crystal  space group  functional  remark  energy of mixing from FeCo3Al2 and FeMn3Al2 in the P4/mmm structure [meV/atom]
FeMn2CoAl2  I4/mmm  MS-PBEl  doubtful: it includes the strain energy of another functional's geometry  82.75